crystal & case & functional & calculated VBM–CBM gap (at the transition state) [eV] \\
\hline
polar orthorhombic (Pca21) HfO2 with Ca on 3.12% of the cation sites and compensating vacancies on 1.56% of the O sites & (001) film at -3% biaxial strain, one quasi-random Hf31CaO63 cell, uniform polarization reversal through the tetragonal structure & HSE06 on r2SCAN+rVV10 geometries & 5.6 \\
wurtzite AlN alloyed with Ca and Si at 16.7% and 16.7% of the cation sites, respectively & stress-free, one quasi-random Al32Ca8Si8N48 cell, uniform polarization reversal through the layered hexagonal structure & HSE06 on r2SCAN+rVV10 geometries & 3.4 \\